compound & space group & theory & remark & relative permittivity ε$_r$ (electronic contribution, averaged over directions) & long-wavelength refractive index n$_∞$ averaged over polarisation directions \\
\hline
ZrPbO$_4$ & I4$_1$md & GGA-PBEsol & doubtful & 6.212 & 2.492 \\
BeHgZn2S4 & R3m & GGA-PBEsol & doubtful & 6.838 & 2.615 \\